First-principles data

| Crystal | Symmetry | Method | Result |
|---|---|---|---|
| CeMnO(AsO4) | C2/c | r²SCAN+U shifted to the HSE06 gap | RI (long-wavelength limit) 1.72; clamped-ion dielectric permittivity ε(∞) 2.96; index of refraction at 589 nm 1.74; long-wavelength birefringence 0.109; birefringence at 589 nm 0.114; direct optical absorption onset E$_{onset}$ at 1 μm⁻¹ 4.76 eV |
| TiRhAu$_2$ | P4/nmm | r2SCAN | orbital-resolved DOS at E$_F$ for Ti 3d (eV⁻¹ per Ti atom) 1.27; orbital-resolved DOS at E$_F$ for Rh 4d (eV⁻¹ per Rh atom) 0.35; orbital-resolved DOS at E$_F$ for Au 5d (eV⁻¹ per Au atom) 0.12 |
| Rh5IrPt2 | I4/mmm | r2SCAN | modulus of rigidity (G) 148 GPa; modulus of elasticity 379 GPa; transverse contraction ratio 0.28; density 16.1 g/cm3; bulk modulus of elasticity 290 GPa; A$_U$ 0.19 |
| LiV(HPO$_4$)$_2$ | P2$_1$2$_1$2 | r²SCAN+U | electron band mass 3.90 m₀ |
| NiRh$_2$B$_2$ | C2/c | r2SCAN | stiffness matrix element C$_{44}$ 109 GPa; stiffness matrix element C$_{55}$ 95.0 GPa; stiffness matrix element C$_{66}$ 83.4 GPa; stiffness matrix element C$_{15}$ 7.4 GPa; stiffness matrix element C$_{25}$ 18.3 GPa; stiffness matrix element C$_{35}$ -3.4 GPa |
| V$_3$Co$_{20}$B$_6$ | Fm$\bar{3}$m | r2SCAN | compression modulus 240 GPa |
| Cs$_4$CuP$_2$ | R$\bar{3}$m | r²SCAN+rVV10 | volume 40.6 Å3/atom |
| WMnIr$_2$ | I4/mmm | r2SCAN | unscreened Drude ħω_p 4.66 eV; lowest unscreened intraband plasma energy over electric-field directions 4.09 eV; solar absorptivity of the opaque material 39 %; daylight transmission at 10 nm thickness 12 %; width of the photon-energy range with hyperbolic dispersion 0.00 eV; average interband contribution to Im(ε) in the 800–2500 nm range 40 |
| Rb3Li2PuBr9 | P-3m1 | r²SCAN+rVV10 | ΔE to next VB (same spin) 0.00 eV |
| Ba$_3$BiSn$_2$O$_9$ | P$\bar{3}$m1 | r2SCAN | computed band gap with SOC 0.00 eV |
| Sr$_2$CuNpS$_5$ | Cmc2$_1$ | r²SCAN shifted to the HSE06 gap | index of refraction along a at a wavelength of 589 nm 2.34; refractive index n$_b$ at 589 nm 2.44; c-axis refractive index at 589 nm 2.42 |
| K$_2$AgNiBr$_6$ | I4/m | r²SCAN+U+rVV10 | N(E$_F$) 0.095 per eV per atom |
| Y$_3$Pt$_4$Al$_2$ | C2/m | r2SCAN | unscreened Drude ħω_p 3.97 eV; lowest unscreened intraband plasma energy over electric-field directions 2.84 eV; position of the lowest plasmon resonance 12.97 eV; LSPR quality factor −ε′/ε″ (λ = 633 nm) 0.38; solar absorptivity of the opaque material 40 %; daylight transmission at 10 nm thickness 39 % |
| CaBi$_2$O$_6$ | P$\bar{3}$1m | r2SCAN | modulus of rigidity (G) 43.5 GPa; modulus of elasticity 112 GPa; transverse contraction ratio 0.29; density 6.94 g/cm3; bulk modulus of elasticity 80.5 GPa; A$_U$ 0.65 |
| Y12Pt6In | Im-3 | r2SCAN | E$_f$ -0.93 eV/atom |
| SrCaV$_2$O$_6$ | Pmc2$_1$ | r²SCAN+U | compression modulus 178 GPa |
| V$_6$CrNi | Cmmm | r2SCAN | magnetic moment 0.04 μB/atom |
| Cu(C3H4O3N)2·2H2O | P-1 | r²SCAN+rVV10 | modulus of rigidity (G) 9.2 GPa; modulus of elasticity 24.0 GPa; transverse contraction ratio 0.30; density 2.03 g/cm3; bulk modulus of elasticity 16.9 GPa; A$_U$ 3.0 |
| Ba$_2$Ag$_3$Zn$_4$Al | P$\bar{4}$m2 | r2SCAN | unscreened Drude ħω_p 3.97 eV; lowest unscreened intraband plasma energy over electric-field directions 3.14 eV; position of the lowest plasmon resonance 9.29 eV; LSPR quality factor −ε′/ε″ (λ = 633 nm) 1.1; solar absorptivity of the opaque material 30 %; daylight transmission at 10 nm thickness 32 % |
| Sc6GaTe2 | P-62m | r2SCAN | E$_f$ -0.81 eV/atom |
| Y$_4$NiCr$_3$O$_{12}$ | P$\bar{1}$ | r²SCAN+U | electron band mass 3.50 m₀ |
| Tl$_2$PbNpCl$_8$ | P2/m | r²SCAN+U | volume 35.0 Å3/atom |
| Cs$_3$BiPa$_2$O$_9$ | P$\bar{3}$m1 | r²SCAN shifted to the HSE06 gap | RI (long-wavelength limit) 2.21; clamped-ion dielectric permittivity ε(∞) 4.87; index of refraction at 589 nm 2.34; long-wavelength birefringence 0.006; birefringence at 589 nm 0.007; direct optical absorption onset E$_{onset}$ at 1 μm⁻¹ 2.73 eV |
| La8O3N4 | C2/m | r2SCAN | N(E$_F$) 0.36 per eV per atom |
| Rb$_3$FeBr$_5$ | Ibam | r²SCAN+U+rVV10 shifted to the HSE06 gap | direct optical absorption onset E$_{onset}$ at 1 μm⁻¹ 3.81 eV; computed absorption onset energy minus bandgap 0.23 eV; direct optical absorption onset E$_{onset}$ at 10 μm⁻¹ 5.13 eV; direct optical absorption coefficient α at λ = 589 nm 0.00 per μm; ideal PCE at 0.5 μm absorber thickness (direct transitions only) 0.2 % |
| Mg$_3$Pd$_4$ | R$\bar{3}$ | r2SCAN | CIE 1976 lightness 83; a* (CIELAB colour) 1; b* coordinate in CIELAB colour space 6; CIELAB chroma C* 6 |
| CoRuZnGe | F$\bar{4}$3m | r2SCAN | σ$_{abs}$/V for a small spherical nanoparticle in water at λ = 400–700 nm 19 μm²/μm³; σ$_{abs}$/V for a small spherical nanoparticle in water at λ = 700–1350 nm 5.1 μm²/μm³ |
| Sr$_2$YCo$_2$GaO$_7$ | Ima2 | HSE06 | computed electronic band gap 2.91 eV |
| CsPu(AsO$_4$)$_2$ | P$\bar{3}$ | r²SCAN shifted to the HSE06 gap | real part of the refractive index at 589 nm with the electric field perpendicular to c 1.86; c-axis refractive index at 589 nm 1.95 |
| NbMoRh$_6$ | P$\bar{6}$m2 | r2SCAN | volume 14.2 Å3/atom |
| C$_7$H$_{10}$N$_2$O$_5$ | P2$_1$ | r²SCAN+rVV10 | mean C Bader volume 7.5 Å³; mean H Bader volume 3.7 Å³; mean O Bader volume 16.2 Å³; mean N Bader volume 11.8 Å³ |
| LaPt$_2$GaAl | I$\bar{4}$m2 | r2SCAN | E$_f$ -1.12 eV/atom |